{"formula": "Fe4Pt3Ni", "sg": "I4/mmm", "xc": "r²SCAN", "remark": "doubtful: it includes the strain energy of another functional's geometry", "formation energy [eV per atom]": -0.27}
{"formula": "Pt2GaSn", "sg": "Fdd2", "xc": "HSE06", "volume [Å³ per atom]": 18.4}
{"formula": "PbZnSeTe", "sg": "No. 156", "xc": "r²SCAN", "volume [Å³ per atom]": 33.4}
{"formula": "Pb₂PtLaSi", "sg": "No. 107", "case": "+1.2% uniaxial deformation along [110]", "xc": "HSE06", "density of states within about 0.2 eV of the Fermi level [states/eV per atom]": 0.257}
{"formula": "FeMoTi₆", "sg": "No. 139", "case": "+0.75% uniaxial deformation along [001]", "xc": "LDA", "density of states within about 0.2 eV of the Fermi level [states/eV per atom]": 1.417}
{"formula": "MnTiAs", "sg": "No. 189", "case": "collinear up-up-down state", "xc": "v2-sregTM", "net magnetic moment [μB per atom]": 0.10}
{"formula": "La3Ni4Ga2", "sg": "C2/m", "case": "-1.6% biaxial strain in the (100) plane", "xc": "PBEsol", "density of states within about 0.2 eV of the Fermi level [states/eV per atom]": 0.810, "energy relative to the unstrained cell [meV/atom]": 2.997, "mean in-plane stress, positive in tension [GPa]": -1.403}
{"formula": "MoPtSe2Te2", "sg": "P-3m1", "xc": "PBEsol+DMFT", "largest lasting moment of a d shell in the paramagnet [μB]": 0.222, "largest instantaneous moment of a d shell [μB]": 1.875, "mass enhancement of the quasiparticles": 1.185}
{"formula": "Heusler Co₂FeGe", "case": "under biaxial strain of -1% in the (001) plane", "xc": "PBEsol", "mean Fermi velocity [10⁵ m/s]": 2.132, "spin polarisation near the Fermi level [%]": -66.72, "largest spin moment on one atom [μB]": 2.740, "energy relative to the unstrained cell [meV/atom]": 0.900, "mean in-plane stress, positive in tension [GPa]": -0.696}
{"formula": "Al₃Ga₅Se₇S", "sg": "No. 156", "xc": "PBEsol+D3(BJ)", "calculated smallest direct gap [eV]": 0.845}
{"formula": "AlIn₄AsSb₄", "sg": "No. 160", "xc": "SCAN+rVV10", "calculated band gap [eV]": 0.00}
{"formula": "Sn₃NO₄F₃", "sg": "No. 146", "xc": "PBEsol", "mean electron effective mass [electron masses]": 1.93}
{"formula": "Mo₂SnS₅Te", "sg": "No. 156", "xc": "MS2", "remark": "doubtful: it includes the strain energy of another functional's geometry", "formation energy [eV per atom]": -0.47}
{"formula": "SmAg2Ge2", "sg": "I4/mmm", "xc": "mTASK", "calculated band gap [eV]": 0.00}
{"formula": "FeCuLuBaO₅", "sg": "No. 99", "case": "under uniaxial strain of +1.5% in the [110] direction, other dimensions fixed", "xc": "r²SCAN", "remark": "not the ground state", "net magnetic moment [μB per atom]": 0.54}
{"formula": "MnNiSrGe₂", "sg": "No. 119", "xc": "r²SCAN", "density of states within about 0.2 eV of the Fermi level [states/eV per atom]": 0.429, "spin polarisation near the Fermi level [%]": 30.21, "largest spin moment on one atom [μB]": 3.471}
{"formula": "Zr2TiGe2", "sg": "P4/mbm", "xc": "PET-OMAD-S (machine-learned potential)", "remark": "without LO-TO splitting", "highest zone-center phonon frequency [cm⁻¹]": 263}
{"formula": "NiFr₂H₄", "sg": "No. 139", "case": "at 4.5 gigapascals", "xc": "PBEsol", "volume [Å³ per atom]": 18.4}
{"formula": "NbK₃O₈", "sg": "No. 121", "xc": "GW (G0W0@PBEsol)", "calculated band gap [eV]": 5.66}
{"formula": "GaScY₂N₄", "sg": "No. 12", "xc": "LDA", "hole mass (harmonic mean over directions) [m_e]": 0.497}
{"formula": "Nb₁₀Ta", "sg": "No. 12", "case": "+1.5% (001) biaxial strain, out-of-plane dimension fixed", "xc": "PET-OMat-S (machine-learned potential)", "energy relative to the unstrained cell [meV/atom]": 9.279, "mean in-plane stress, positive in tension [GPa]": 5.087}
{"formula": "GaAl₂Fe₉", "sg": "No. 164", "xc": "HISS", "density of states within about 0.4 eV of the Fermi level [states/eV per atom]": 0.364, "spin polarisation near the Fermi level [%]": -34.20, "largest spin moment on one atom [μB]": 3.014}
{"formula": "L12 Cu₃Pd", "case": "-1% uniaxial deformation along [001]", "xc": "r²SCAN", "density [g/cm³]": 9.938, "mean distance to the nearest neighbour [Å]": 2.593, "shortest distance from Pd to its first shell of neighbours [Å]": 2.593, "longest distance from Pd to its first shell of neighbours [Å]": 2.611, "mean transverse strain [%]": 0.421}
{"formula": "CsKAs3", "sg": "Fmmm", "xc": "TPSS", "calculated smallest direct gap [eV]": 0.651}